First-principles data

Q: What does rSCAN give for Ga2NP [P3m1] (with the lattice vectors of Al2NP)?
A: The calculated band gap is 0.00 eV.

Task: estimate the LDA result for TiTaSi2 [P21/m].
Answer: calculated band gap 0.00 eV

Q: What does LDA give for layered hexagonal scandium nitride?
A: The calculated band gap is 0.22 eV.
When ScN (Fm-3m) is measured, the band gap is 0.9 eV.

Task: estimate the PBEsol result for BiRbK2Cl6 [Fm-3m] (at 1.5 GPa).
Answer: calculated band gap 3.62 eV

Task: estimate the PW91 result for AlCoMnTa [F-43m] (ε_[110] = +1.5%, uniaxial) (remark: doubtful: the gap is so narrow that the bands may be crossed or inverted).
Answer: calculated band gap 0.08 eV

Task: estimate the HSE06@PBE result for a sheet of MoCl3 (remark: not the ground state).
Answer: calculated band gap 1.63 eV

Task: estimate the HSE06@PBE result for BiAu2AsO8 [C2] (+3% strain along [100], no Poisson relaxation).
Answer: calculated band gap 2.42 eV

Q: What does HSE06@PBE give for ordered Ga0.75Al0.25Sb [Pmm2] (remark: doubtful: the step to a band edge, which was taken from another method's bands, may not hold here)?
A: The calculated band gap is 0.91 eV.

Q: What does r2SCAN give for MoHfCaO6 [P312]?
A: The calculated band gap is 2.98 eV.

Task: estimate the GW (G0W0 from PBE) result for KZnCO3F [P-6m2].
Answer: calculated band gap 3.60 eV

Task: estimate the PBE result for TaNbW2Se8 [P-6m2] (-0.5% uniaxial strain along [11-20]).
Answer: calculated band gap 0.00 eV

Q: What does B3LYP give for TaVS5 [P21/m]?
A: The calculated band gap is 1.82 eV.